Simulation summary

## InAl₂BP₄ [R3m, no. 160], neutral vacancy on the boron sublattice, 32-atom cell, from the pure elements
r2SCAN+D3(BJ)-ATM results
energy of formation: 1.33 eV

## Fe2Co3Ge [P-3m1], (10-10) surface, 6.9 Å film
HSE06 results
remark: doubtful: it includes the strain energy of another functional's geometry
surface energy per unit area: 2.35 J m-2

## Sr₈BiSb₅ [I4̄, no. 82], neutral antimony antisite on the strontium site (site 1 of 2), 28-atom cell
r2SCAN results
density of states within about 0.4 eV of the Fermi energy: 0.563 states/eV per atom

## SrCo₂N₂ [I4/mcm, no. 140]
PBEsol results
calculated band-gap energy: 0.00 eV

## YCoSi [P4/nmm, no. 129], (100) slab, 5.9 Å film
HSE06 results
vacuum work function: 3.32 eV

## SrCoGa₅ [P4/mmm, no. 123], barium incorporated on the strontium sublattice, 1 in 4
HSE12s results
density of states within about 0.4 eV of the Fermi energy: 0.339 states/eV per atom

## Pt2AgCu4 [R3m], (11-20) surface, 5.4 Å film
HSE06 results
vacuum work function: 4.51 eV

## discandium carbide (Sc₂C) [P3̄m1, no. 164], lead incorporated on the scandium sublattice, 1 in 18
r2SCAN results
density of states within about 0.4 eV of the Fermi energy: 0.681 states/eV per atom